{"formula": "SiCl3", "sg": "R-3, no. 148", "case": "under 4 GPa pressure", "xc": "RS-DDH", "computed band gap [eV]": 7.37}
{"formula": "K2CdSiTe4", "sg": "I-42m, no. 121", "case": "sheared by +3.6% between the [110] and [001] axes", "xc": "DD-r²SCANH", "computed band gap [eV]": 2.28}
{"formula": "L12 Mn3Ge", "case": "(001) in-plane biaxial strain of -2%", "xc": "LAK", "computed band gap [eV]": 0.00, "expt.": "unstrained Mn3Ge (phase not stated): band gap = 0 eV (a metal, no gap)"}
{"formula": "ordered Al0.25Ga0.75P", "sg": "P3m1, no. 156", "xc": "ωB97X", "computed band gap [eV]": 6.54}
{"formula": "LaCd2", "sg": "P6/mmm, no. 191", "xc": "HSE06", "computed band gap [eV]": 0.00}
{"formula": "KSnP", "sg": "R3m, no. 160", "xc": "evGW0@PBEsol", "computed band gap [eV]": 1.49}
{"formula": "SrCu2O3", "sg": "Cmmm, no. 65", "xc": "SCAN", "computed band gap [eV]": 0.00}
{"formula": "InGa2P2As", "sg": "Cm, no. 8", "xc": "PBEsol", "computed band gap [eV]": 0.81}
{"formula": "Ta2NbWRu2", "sg": "Cmmm", "xc": "HSE12s", "computed band gap [eV]": 0.00}
{"formula": "ZnCd2O3", "sg": "Cmc21", "xc": "r²SCAN", "computed band gap [eV]": 0.35}
{"formula": "Zn2NiCu", "sg": "P4/mmm, no. 123", "xc": "rMS-RPBEl", "computed band gap [eV]": 0.00}
{"formula": "Mg5SSeTe3", "sg": "R3m", "xc": "HSE06", "computed band gap [eV]": 2.54}
{"formula": "Ra2Fe4AsP3", "sg": "Amm2", "xc": "HSE06", "computed band gap [eV]": 0.00}
{"formula": "TaNb2WO6", "sg": "R3, no. 146", "xc": "HSE12", "computed band gap [eV]": 0.00}
{"formula": "MgMn3SeSTe2", "sg": "Pm", "xc": "HSEsol", "remark": "not the ground state", "computed band gap [eV]": 1.51}
{"formula": "Ca2Zn5O7", "sg": "R3m, no. 160", "xc": "HSE06", "computed band gap [eV]": 2.48}
{"formula": "CdMgSSe", "sg": "P-4m2", "xc": "MGGAC", "computed band gap [eV]": 2.94}
{"formula": "MgAs2O6", "sg": "C2/m, no. 12", "xc": "HSE12s+SOC", "computed band gap [eV]": 5.30}
{"formula": "Zn3Ga3SbAs2S3", "sg": "Cm, no. 8", "xc": "HSE06", "computed band gap [eV]": 1.50}
{"formula": "Pt2Co4AlGa5", "sg": "I4/mmm", "xc": "PBEsol", "computed band gap [eV]": 0.00}
{"formula": "CsLiCuAgBr4", "sg": "C2, no. 5", "xc": "PBE0", "computed band gap [eV]": 4.34}
{"formula": "ZrTiPt2Si2", "sg": "P-4m2", "xc": "Hartree-Fock", "computed band gap [eV]": 5.80}
{"formula": "B5N4As", "sg": "I-4, no. 82", "case": "in the B5N4P lattice", "xc": "LDA", "computed band gap [eV]": 3.08}
{"formula": "ordered LuScS2Br1.5Cl0.5", "sg": "Fmm2, no. 42", "xc": "r²SCAN+D3(BJ)", "computed band gap [eV]": 2.48}